PET-OMAD-S (machine-learned potential) run on Cu3GaAl2Se6 (copper gallium aluminum selenide) (C2, No. 5) finished: VRH shear modulus G = 26.88 GPa, Hill-averaged Young's modulus = 71.37 GPa, ν_VRH = 0.328
MACE-MPA-0 (machine-learned potential) run on Ti2W2C3 (C2/m) finished: VRH shear modulus G = 134.9 GPa, Hill-averaged Young's modulus = 344.0 GPa, ν_VRH = 0.275, polycrystalline longitudinal elastic wave velocity v_l = 6.471 km/s, polycrystalline shear wave velocity = 3.605 km/s, elastic Debye temperature θ_D = 530.8 K
r²SCAN run on RbAgC2 (rubidium silver carbide) (P4/mmm, No. 123) finished: VRH shear modulus G = 13.70 GPa, Hill-averaged Young's modulus = 35.58 GPa, elastic stiffness constant C11 = 26.31 GPa, elastic stiffness constant C12 = 14.82 GPa, elastic stiffness constant C13 = 1.43 GPa, elastic stiffness constant C33 = 267.9 GPa
GGA-PBEsol run on Ge3Si3C8 (R3m) finished: VRH shear modulus G = 164.6 GPa, Hill-averaged Young's modulus = 392.2 GPa, elastic stiffness constant C11 = 445.3 GPa, elastic stiffness constant C12 = 120.1 GPa
MACE-MPA-0 (machine-learned potential) run on TlInB2O6 (R-3, No. 148) finished: VRH shear modulus G = 54.09 GPa, Hill-averaged Young's modulus = 142.8 GPa, frequency of the highest optical mode at Γ in the computed cell = 1126 1/cm, enthalpy of mixing ΔH_mix from the R-3c end members InBO3 and TlBO3 = -2.214 meV atom⁻¹, ν_VRH = 0.320, polycrystalline longitudinal elastic wave velocity v_l = 5.675 km/s
GFN1-xTB (tight binding) run on Al3BAs3P (Cm) finished: VRH shear modulus G = 37.97 GPa, Hill-averaged Young's modulus = 98.56 GPa, frequency of the highest optical mode at Γ in the computed cell = 564.0 1/cm, enthalpy of mixing ΔH_mix from the Cm end members Al3BAs4 and Al3BP4 = -28.84 meV atom⁻¹, ν_VRH = 0.298, H_V (empirical estimate) = 5.733 GPa
MACE-MPA-0 (machine-learned potential) run on La-Y-Ni-Au compound LaY2Ni2Au2 (P-1, No. 2) finished: VRH shear modulus G = 23.33 GPa, Hill-averaged Young's modulus = 63.25 GPa, frequency of the highest optical mode at Γ in the computed cell = 212.0 1/cm, enthalpy of mixing ΔH_mix from the C2/m end members La3Ni2Au2 and Y3Ni2Au2 = 10.82 meV atom⁻¹, ν_VRH = 0.356, polycrystalline longitudinal elastic wave velocity v_l = 3.450 km/s
PET-OMAD-S (machine-learned potential) run on NbPd3Zn2 (P4/mmm) finished: VRH shear modulus G = 66.56 GPa, Hill-averaged Young's modulus = 176.2 GPa, elastic stiffness constant C11 = 249.6 GPa, elastic stiffness constant C12 = 106.3 GPa, elastic stiffness constant C13 = 146.0 GPa, elastic stiffness constant C33 = 205.8 GPa
PET-OMAD-S (machine-learned potential) run on AgNbSeS2 (Cmc21, No. 36) finished: VRH shear modulus G = 30.79 GPa, Hill-averaged Young's modulus = 82.63 GPa, frequency of the highest optical mode at Γ in the computed cell = 353.9 1/cm, enthalpy of mixing ΔH_mix from the Cmcm end members AgNbSe3 and AgNbS3 = -3.029 meV atom⁻¹, ν_VRH = 0.342, polycrystalline longitudinal elastic wave velocity v_l = 4.550 km/s
GGA-PBEsol run on ordered Rb0.5Na0.5MgP (P4mm, No. 99) finished: VRH shear modulus G = 15.94 GPa, Hill-averaged Young's modulus = 39.50 GPa, elastic stiffness constant C11 = 77.29 GPa, elastic stiffness constant C12 = 6.75 GPa
SevenNet-l3i5 (machine-learned potential) run on BaSrIrO4 (barium strontium iridium oxide) (Cmcm, No. 63) finished: VRH shear modulus G = 49.36 GPa, Hill-averaged Young's modulus = 130.2 GPa, frequency of the highest optical mode at Γ in the computed cell = 627.9 1/cm, ν_VRH = 0.319, polycrystalline longitudinal elastic wave velocity v_l = 4.958 km/s, polycrystalline shear wave velocity = 2.558 km/s
MACE-MPA-0 (machine-learned potential) run on Ti4AuGaC2 (titanium gold gallium carbide) (P-6m2, No. 187) finished: VRH shear modulus G = 64.08 GPa, Hill-averaged Young's modulus = 166.7 GPa, elastic stiffness constant C11 = 241.4 GPa, elastic stiffness constant C12 = 94.88 GPa, elastic stiffness constant C13 = 87.47 GPa, elastic stiffness constant C33 = 232.9 GPa